[optB86b-vdW] Al4 Ga1 Ir1 (space group Fddd), iron on the iridium site (Fe_Ir), on 1 of 4 sublattice sites (remark: doubtful: it includes the strain energy of another functional's geometry): substitution energy = 1.95 eV
[r2SCAN+rVV10] Al5 As3 Ga1 Sb3 (space group P3m1), selenium on the arsenic site (Se_As) (next to 3 Al and 1 Ga), on 1 of 12 sublattice sites (remark: doubtful: it includes the strain energy of another functional's geometry): substitution energy = 0.33 eV
[PBEsol] N3 Nb2 Ta1 (space group P3̄m1), phosphorus on the nitrogen site (P_N) (site 4 of 4), on 1 of 24 sublattice sites: substitution energy = 3.79 eV
[mBEEF] Fe3 Ir1 (space group P4/mmm), platinum on the iridium site (Pt_Ir), on 1 of 8 sublattice sites (remark: doubtful: it includes the strain energy of another functional's geometry): substitution energy = -0.27 eV